Computed values

- trigonal Ta2SnS2Se4 [#156]: MS0 theoretical band gap 0.00 eV
- C6H4ClNO [P21]: HSE06+D3(BJ) (remark: doubtful: the cell isn't fully relaxed) volume per atom 12.2 Å3/atom
- monoclinic intermetallic CrFeIr2 [#10]: PBEsol+DMFT largest long-lived d-shell local moment in the paramagnetic state 0.644 μ_B, largest instantaneous d-shell moment m_inst 2.023 μ_B, quasiparticle mass enhancement 1/Z 1.471
- C5H8NO3PSe [P21/c]: HSE06+D3 (remark: doubtful) orientationally averaged effective hole mass (harmonic average) 5.408 m_e
- monoclinic Mg2Mn2S3Te [#8], ↑↑ spin arrangement: PBE0 magnetic moment per atom 1.25 Bohr magnetons per atom
- tetragonal CsGeO [#139]: DFT-r2SCAN formation energy from the elements -0.90 eV per atom
- BaIrSiO6 [P312], +4.5% shear strain between [0001] and [11-20]: DFT-r2SCAN density of states within about 0.2 eV of the Fermi energy 0.189 states/eV per atom, spin polarisation in the vicinity of the Fermi level 64.15 %, maximum spin magnetic moment on a single atom 1.519 μ_B, strain energy E_s 3.187 meV atom⁻¹, shearing stress (τ) 1.551 GPa
- monoclinic scandium aluminum niobium oxide (Sc2AlNbO7) [#8]: DFT-HSE06 E_onset (α = 10 μm⁻¹) 6.034 eV, reflectance R at λ = 589 nm 9.892 %, refractive index at 589 nm 1.918, extinction coefficient κ (λ = 589 nm) 0.000, refractive index at 193 nm 2.591, extinction coefficient κ (λ = 193 nm) 0.572